Calculated properties

Compound; Space group; System; Functional; Remark; Result
CpH adsorbed on bare Cu(111); -; molecular adsorption, coverage 1.14 nm⁻²; r2SCAN+rVV10; -; "slab deformation energy 0.16 eV; molecular deformation energy on adsorption 0.51 eV; interaction energy of adsorbate and substrate frozen in their adsorbed geometries -1.60 eV; non-local dispersion part of the adsorption energy -0.52 eV"
reaction [SbF₅(OH)]⁻ + HF ⇌ [SbF₆]⁻ + H₂O in aqueous solution; -; -; PBE0-D3(BJ)/SMD//B3LYP-D4 with no outer waters; not checked against measurements, and ωB97M-V/SMD's mean absolute error on binding constants is 8.1 log units; decadic logarithm of Keq at 25 °C 2.9
dimolybdenum nitride (Mo₂N); I4₁/amd; random vacancies on the N sublattice, 12.0 defects per 100 lattice sites, i.e. 36% of the N sublattice; r2SCAN on PBEsol geometries; "the perfect host distorts too; even the perfect host changes shape in PBEsol, so it may not keep this structure; a cell changed shape, which a film might not allow"; density of states at the Fermi level 0.62 states/(eV atom)
tetragonal (P42/nmc) ZrO2 with Ni on 6.25% of the cation sites and compensating vacancies on 3.12% of the O sites; -; stress-free, one quasi-random Zr30Ni2O62 cell; r2SCAN+rVV10; this method missed its lab check; energy referenced to the polar Pca21 structure -19.2 meV per formula unit
α-gallia; -; Siᵢ center; DD-RSH-CAM; "a lower state may be missing; the host's gap may be too wide; this method missed its lab check"; "(4+/2+) CTL above the VBM 4.95 eV; (4+/2+) CTL below the CBM 0.95 eV; (2+/0) CTL above the VBM 5.73 eV; (2+/0) CTL below the CBM 0.17 eV"
OH adsorbed on O-precovered Rh(211) with 7.5 O atoms per nm²; -; A = 1.07 nm²; rev-vdW-DF2; -; "shortest O–Rh bond length between adsorbate and surface 2.04 Å; O–H bond length in the adsorbate 0.98 Å"
post-reaction complex of the ligand exchange IrCl₃ + Si₂H₆ → IrHCl₂ + SiH₃SiH₂Cl in the gas phase; -; spin multiplicity 3; PBE0-D3(BJ)//ωB97X-D3(BJ); "not checked against measurements; strong spin-orbit coupling is left out"; relative enthalpy at 298 K (vs. separated reactants) -150.6 kJ mol⁻¹
gas-phase reaction Zn(iPr)2 → ZnH(iPr) + propene; -; -; ωB97M-V//PBE0-D3(BJ); not checked against measurements; "enthalpy of activation at 298 K (one step) 185.7 kJ mol⁻¹; ΔG‡ (298 K, 1 bar), one step 186 kJ mol⁻¹; ΔG‡ (500 K, 1 bar), one step 186 kJ mol⁻¹; ΔG‡ (700 K, 1 bar), one step 187 kJ mol⁻¹"
gas-phase silylation Ru(C2H5)Cp(CO)2 + Si2H6 → Ru(SiH3)Cp(CO)2 + SiH3CH2CH3; -; -; ωB97X-D3(BJ); -; "singlet TS entropy relative to isolated reactants (T = 298 K, p = 1 bar) -186.3 J/(mol K); ΔZPVE from the separated reactants to the singlet TS 6.0 kJ mol⁻¹"
hydroxylated α-Al₂O₃(0001) surface with 15.3 bridging OH groups per nm²; -; "band of the bend of OH bonded to two Al (the 4th highest in wavenumber of 4 such; one mode per cell) at the reacting site before the step O-H* + SiMe3Cl → O-SiMe3* + HCl, simulation cell of 1.4 nm²"; DFT-PBEsol; "such values missed their lab check in r2SCAN+rVV10; less sure, as it couples to atoms that were held"; band position (harmonic approximation) 737 cm-1
alpha-titanium; P6₃/mmc; migration of the B interstitial, path: the lowest for long-range travel within one plane; RPBE; -; diffusion barrier 1.19 eV
Ga_Ni in NiAl(110) (Al/Ni-terminated, site depth 0.2 Å); -; Ga displaced from the lattice site after relaxation; rev-vdW-DF2; -; "Ga height above the topmost atoms of the clean surface 0.61 Å; Ga off-centering distance 0.81 Å; Ga–Al nearest-neighbour distance 2.65 Å; Ga–Ni nearest-neighbour distance 2.90 Å; Bader charge on Ga -0.64 e; greatest distance moved by a host atom 0.12 Å"
amorphous mixed oxide of indium, gallium and zinc in the atomic proportions 2:1:1; -; "Ga atom (bonded to 4 O; 2.68 Å from the defect) at an O vacancy holding one H (charge -1; as H on metal; the missing O was bonded to 1 In and 2 Ga; nearest metals Ga at 1.8 Å, In at 2.1 Å, Ga at 2.7 Å, In at 3.2 Å and Zn at 3.3 Å)"; DFT-r2SCAN; "such values missed their lab check; a learned potential made the glass; it may ionize in a larger cell; metals trap two of the electrons, and in HSE06 such forms are almost never as stable as charge +1; includes a lasting rearrangement of the glass"; "⁷¹Ga NMR quadrupolar coupling parameter C_Q 23.6 MHz; asymmetry parameter of the nuclear quadrupole interaction 0.40"
gas-phase ion-pair formation e⁻ + MgCl(OSiMe3) → Mg(OSiMe3)⁺ (rearranged) + Cl⁻ + e⁻; -; -; PBE0-D3(BJ)//ωB97X-D3(BJ); not checked against measurements; thermodynamic energy threshold E_thr at 0 K 8.20 eV
NH₃ on β-Si₃N₄(10-10) with surface coverages of 4.5 NH₂/nm² and 4.5 NH/nm²; -; molecular adsorption, coverage 0.76 nm⁻²; r2SCAN+rVV10; -; "slab deformation energy 0.08 eV; molecular deformation energy on adsorption 0.00 eV; interaction energy of adsorbate and substrate frozen in their adsorbed geometries -0.48 eV; non-local dispersion part of the adsorption energy -0.13 eV; ΔZPE_ads 0.06 eV; highest adsorbate harmonic frequency 3570 cm-1"
Al_Hf substitutional defect in the TiN(001)/m-HfO₂(010)/TiN(001) heterostructure; -; in monoclinic HfO₂, 3.3 Å from the outermost electrode layer at interface 1, site with 7 O nearest neighbours, areal density 9.4×10¹³ cm⁻²; DFT-PBEsol; "one site in one model; only its sign was checked against measurements"; change in n-type Schottky barrier height, ΔSBH_n (positive with rising EWF) 0.06 eV
CH₃C(CH)OH* dissociation to CH₃C(CH)O* + H* at the (111) surface of iridium; -; -; optB88-vdW//rev-vdW-DF2; the same calculation in rev-vdW-DF2 missed its lab check; Ea from the adsorbed reactant 0.54 eV
Sn on O's site in free-standing monolayer SnO; -; -; rev-vdW-DF2; such values missed their lab check; "(1-/2-) CTL above the VBM 2.54 eV; (1-/2-) CTL below the CBM 0.51 eV; defect level ε(-1/-2) with respect to the vacuum level -3.05 eV"
otherwise Cl-terminated Si(001)-(2×1); -; reaction Ge2H6(g) → GeH3* + GeH3* (dissociative adsorption) at the two atoms of one dimer (bare Si and bare Si), surface supercell of 2.36 nm²; transition-state theory on rev-vdW-DF2//r2SCAN+rVV10; "r2SCAN+rVV10 missed its lab check on barriers; a lower path may exist"; "decadic logarithm of the rate per available site in 1/s, from the gas phase over the barrier, at 1 Torr and 400 °C 0.5; decadic logarithm of the rate per available site in 1/s, from the gas phase over the barrier, at 1 Torr and 600 °C 0.9; decadic logarithm of the rate per available site in 1/s, from the gas phase over the barrier, at 1 Torr and 800 °C 1.1; decadic logarithm of the rate per available site in 1/s, from the gas phase over the barrier, at 1 Torr and 1000 °C 1.3; log10[k(400 °C)/s⁻¹], starting from the adsorbed state 6.3; log10[k(600 °C)/s⁻¹], starting from the adsorbed state 7.8"
Nb2N; P-31m; Co migration by the vacancy mechanism, on Nb's site, paired with a vacancy of Nb; RPBE on r2SCAN geometries; "not checked against measurements; a lower path may be missing; activation energies built on it missed their lab check"; "Em in the (001) plane 2.67 eV; upper bound on the 3D migration barrier 2.93 eV; E_saddle,max (solute hops) − E_min (solute–vacancy pair) 1.75 eV"
carbon (C); Fd-3m; Nᵢ center, charge +1, C2 but nearly C2v symmetry, atom: the defect's N, with 3 C as neighbours; DFT-r2SCAN; -; "highest local vibrational mode (LVM) frequency with only this atom allowed to move 1451 cm-1; Einstein wavenumber along the intermediate principal axis (all other atoms fixed) 1104 cm-1; lowest vibrational wavenumber from the single-atom partial Hessian (all other atoms frozen) 461 cm-1"
elementary step AlH(CH₃)Cl* + * → AlHCl* + CH₃* on Al-terminated Al₃Ta(110); -; -; optB88-vdW//rev-vdW-DF2; the same calculation in rev-vdW-DF2 missed its lab check; "Ea from the adsorbed reactant 0.76 eV; Ea,app (from the gas-phase reactant) -1.21 eV"
reactant complex of the gas-phase oxidative addition Mo(CH2CHCH2)Cp(CO) + SiH2Cl2 → MoH(CH2CHCH2)(SiHCl2)Cp(CO); -; calculated as a singlet; PBE0-D3(BJ)//ωB97X-D3(BJ); not checked against measurements; relative enthalpy at 298 K (vs. separated reactants) -66.9 kJ mol⁻¹
CO on the Si-terminated C49-TiSi₂(021) surface (a < c < b); -; -; optB88-vdW//rev-vdW-DF2; the same calculation in rev-vdW-DF2 missed its lab check on binding energies; "harmonic free energy of adsorption at 10 Pa and 200 °C 0.06 eV; harmonic free energy of adsorption at 10 Pa and 300 °C 0.29 eV; harmonic free energy of adsorption at 10 Pa and 400 °C 0.51 eV"